crystal & symmetry & functional & volume [Å³ per atom] \\
\hline
Pt6Si2Ge & P-6 & GGA-PBEsol & 14.6 \\
TiSnSe₂Te₂ & Pm & r²SCAN+D3(BJ) & 27.5 \\
CuPt-ordered In₀.₅Al₀.₅P & R3m & GGA-PBE & 23.5 \\
In₂Ga₃AlAs₆ & Cm & PET-OMat-S (machine-learned potential) & 25.7 \\